We ran r2SCAN+rVV10 on the reaction EtOH → OEt* + H* (by O-H scission; EtOH = ethanol) on a-Ta2O5 (4.7 OH/nm²) (1.27 nm² cell) (remark: one patch of a glass that a learned potential made; the slab has a lower form) and found that its H–O separation at the saddle point for the bond that forms is 1.22 Å, its O–Ta separation at the saddle point for the bond that forms is 2.08 Å, its d_TS(O–H) of the bond cleaved in the reaction is 1.20 Å and its lower bound on the saddle-point imaginary frequency is 1020 1/cm.

When Ti on Si's site in Si2N2O [Cmc21] (charge -1, spin 1/2, about C1 symmetry, nucleus: Ti with 1 O at 1.84 Å and 3 N at 1.95 to 1.97 Å, part of the defect and with the most spin) is calculated with DD-PBE0 on HSE06 geometries (remark: transition-metal guests' couplings missed their lab check; the orbital term is left out, and may be large), the dipolar hyperfine constant T for ⁴⁷Ti (A∥ = a_iso + 2T) is 15.7 MHz.

We ran DD-PBE0 on HSE06 geometries on P_{O} in InGaZnO4 (indium gallium zinc oxide) [P2/m, #10] (Ga and Zn ordered in rows, charge 0, spin 1/2, on the O site with 2 Ga and 2 Zn at a mean 2.03 Å, about Cs symmetry, nucleus: O with 2 Ga at 1.86 to 1.87 Å and 1 Zn at 2.04 Å, 2.96 Å from the atom with the most spin) (remark: this charge is never the stable one) and found that its ¹⁷O isotropic hyperfine coupling constant is -29.9 MHz, its uniaxial hyperfine constant b of the oxygen-17 nucleus (A∥ = a + 2b) is -6.44 MHz, its electric quadrupole interaction constant eQV_zz/h of O-17 is 6.44 MHz and its net unpaired spin inside the atomic Voronoi polyhedron is 0.038 electrons.

We ran HSE06-D3(BJ)//r2SCAN+rVV10 on the etch step (*N)SiF3 + HF(g) + HF(g) → *NH + HF(g) + SiF4(g) (HF breaking the last Si-N back bond, with a second HF as the proton's relay; once the site has reacted with 2 HF; the site also has a dative bond to *NH2) on amorphous Si3N4 with NH2 and NH surface densities of 4.3 and 4.3 nm⁻² (at the Si that starts bonded to F at 1.61, F at 1.61, F at 1.63, N at 1.73 and N at 2.15 Å, whose 1.73 Å bond breaks, 1.16 nm² cell) (remark: one patch of a glass that a learned potential made; one site of one small amorphous model; the surface is metastable, as it has a lower form) and found that its calculated band gap of the thin slab before the reaction step, including surface states is 4.64 eV, its E_HOMO (slab, before reaction, vs. vacuum) is -5.59 eV and its lowest unoccupied orbital energy of the initial slab on the absolute vacuum scale is -0.95 eV.

When the gas-phase dissociation TiF4(NHMe2) → TiF3(NHMe2) + F is calculated with r2SCAN-D4//ωB97X-D3(BJ) (remark: not checked against measurements), the bond dissociation energy D_0 is 5.90 eV.

When H adatom on clean In0.5Ga0.5As(110) (coverage 0.69 per nm²) is calculated with r2SCAN+rVV10 (remark: the alloy is an ordered stand-in), the adsorbate charge state from Bader charge analysis (net charge, electron gain negative) is -0.22 e, the shift in the local vacuum level above the surface upon adsorption is -0.08 eV and the adsorbate spin magnetic moment from Hirshfeld partitioning (absolute value) is 0.00 μ_B.

When the reaction MoO2Cl2 → MoO2Cl* + Cl* on adsorbate-free (111) surface of CoSi2 whose outermost trilayer is Si-Co-Si (1.10 nm² cell) is calculated with rev-vdW-DF2//r2SCAN+rVV10 (remark: not checked against measurements; other bonds change too), the E(adsorbed products) − E(separated reactants) is -2.61 eV.

When the reaction Ru(dmbd)(CO)3 → Ru(dmbd)(CO)2* + CO* (dissociative adsorption; dmbd = 2,3-dimethylbutadiene) on bare Co(0001) (0.84 nm² cell) is calculated with RPBE//r2SCAN+rVV10 (remark: r2SCAN+rVV10 missed its lab check on barriers), the activation barrier relative to the adsorbed state is -0.03 eV, the E_TS relative to separated reactants is 0.05 eV, the ΔE‡_rev is 0.51 eV and the overall barrier height, largest energy difference between any state and a later, higher one is 0.08 eV.

When P21/c-phase ZrO2 doped with yttrium (6.25% of cations), with oxygen vacancies on 1.56% of oxygen sites for charge compensation and on another 1.56% without compensation (stress-free, one quasi-random Zr30Y2O62 cell) is calculated with PBEsol (remark: not checked against measurements), the calculated energy band gap (counting any defect levels) is 1.46 eV.

We ran rev-vdW-DF2 on CH3* on Si-terminated Mo5Si3(110) (remark: this method missed its lab check on binding energies) and found that its free energy of adsorption with harmonic vibrational contributions at 200 °C and 10 Pa is -1.09 eV, its free energy of adsorption with harmonic vibrational contributions at 300 °C and 10 Pa is -0.84 eV and its free energy of adsorption with harmonic vibrational contributions at 400 °C and 10 Pa is -0.59 eV.

We ran PBE0-D3(BJ)//ωB97X-D3(BJ) on the gas-phase dissociative electron attachment e⁻ + In(NMe2)3 → In(NMe2)2 + NMe2⁻ (remark: not checked against measurements) and found that its thermochemical onset at 0 K is 1.74 eV.

When RP Sr3Hf2O7 ((001) film at 0% biaxial strain, space group Cmc21, the ideal Ruddlesden-Popper cell's axes a ≤ b) is calculated with r2SCAN+rVV10 (remark: not checked against measurements), the lattice parameter a is 4.079 Å, the b-axis lattice constant is 4.079 Å, the unit-cell dimension c is 20.848 Å, the volume per formula unit is 173.40 Å³ and the average inter-octahedral bond angle at the shared anions is 159.5 degrees.

We ran r2SCAN on HSE06 geometries on B on Al's site in wurtzite AlN [P63mc] (charge +1, spin 1/2, about Cs symmetry, nucleus: N with 1 B at 1.53 Å and 3 Al at 1.95 to 1.99 Å, 3.18 Å from the atom with the most spin) (remark: in a test radical the isotropic part was over 25% off the all-electron value) and found that its isotropic ¹⁴N hfcc is 1.98 MHz and its ¹⁴N dipolar HFCC A_dip (A∥ = A_iso + 2A_dip) is 1.28 MHz.

When the reaction EtOH → OEt* + H* (by O-H scission, opening one of the surface's Si-Si bonds; EtOH = ethanol) on Si(100)-(2×1), with one H on each dimer atom (1.18 nm² cell) is calculated with ωB97M-V//r2SCAN+rVV10 (remark: r2SCAN+rVV10 missed its lab check on barriers), the activation energy from the adsorbed state is 1.24 eV and the E_TS relative to the separated reactants is 0.86 eV.

When a C atom (in C6H19N3Sb; bonded to 3 H and N; C-N 1.48 Å; one of 2 alike) of reacted Sb(NMe2)3 (turned into C6H19N3Sb (with H from the slab, on O)) on hydroxylated α-cristobalite SiO2(101) (single silanols, 4.9 OH/nm²) (coverage 0.61 per nm²) is calculated with r2SCAN on r2SCAN+rVV10 geometries (remark: other products may be lower), the Q_Bader of C (ground state) is 0.32 e.

We ran r2SCAN on r2SCAN+rVV10 geometries on a surface Ru atom (bonded to 2 H and 9 Ru; level with the adsorbate-free surface's top heavy atom; one of 2 alike) beside reacted hexafluorobutadiene (turned into C4HF6 (with H from the slab, on Ru)) on Ru(0001), with a full layer of H in fcc hollows (coverage 0.99 per nm²) (remark: other products may be lower) and found that its Q_Bader of Ru (ground state) is 0.13 e, its Bader charge of Ru with the core hole (hole charge included) is -0.18 e and its peak-to-peak variation of the initial-state ruthenium 3d5/2 shift among like atoms is 0.05 eV.